DFT results

zinc-blende SZn, platinum substitutional on zinc by r2SCAN with HSE06 band edges (remark: such peaks were too low in GaN) → PL peak position for radiative hole capture by the -1 charge state 1.36 eV
luzonite-type Ga0.75Al0.25As, hafnium substitutional on aluminum, alloy with an ordered atomic arrangement by r2SCAN with HSE06 band edges (remark: such peaks were too low in GaN; this method missed its lab check on levels) → PL peak position for radiative hole capture by the 0 charge state 1.32 eV
t-HfO2, silver substitutional on hafnium by r2SCAN with HSE06 band edges (remark: such peaks were too low in GaN) → emission peak energy for radiative electron capture in charge state -2 2.62 eV
monoclinic Al7BN8 [Cm], barium substitutional on boron, alloy with an ordered atomic arrangement by r2SCAN with HSE06 band edges + a polaron self-interaction correction (remark: not converged with the cell's size; such peaks were too low in GaN; this method missed its lab check on levels) → emission peak energy for radiative electron capture in charge state 0 3.09 eV
monoclinic ordered In0.125Al0.875N [Cm], manganese in an interstitial position, alloy with an ordered atomic arrangement by r2SCAN with HSE06 band edges (remark: a lower state may be missing; an unsure finite-size correction; such peaks were too low in GaN) → emission peak energy for radiative electron capture in charge state +3 2.95 eV
Zn4SeS3 [P-43m], K on Zn's site, an ordered alloy by r2SCAN with HSE06 band edges + a polaron self-interaction correction (remark: such peaks were too low in GaN; this method missed its lab check on levels) → emission peak energy for radiative electron capture in charge state 0 1.83 eV
normal spinel Al2MgO4, tungsten substitutional on aluminum by r2SCAN with HSE06 band edges (remark: such peaks were too low in GaN) → PL peak position for radiative hole capture by the 0 charge state 2.81 eV
HfZrO4 [P21], Sc on Zr's site, an ordered alloy by r2SCAN with HSE06 band edges + a polaron self-interaction correction (remark: a charge may not be stable; such peaks were too low in GaN; this method missed its lab check on levels) → emission peak energy for radiative electron capture in charge state 0 3.74 eV
rhombohedral O6Pb2TiZr [R3m], silver in an interstitial position by r2SCAN with HSE06 band edges (remark: a lower state may be missing; a charge may not be stable; such peaks were too low in GaN) → emission peak energy for radiative electron capture in charge state +2 1.77 eV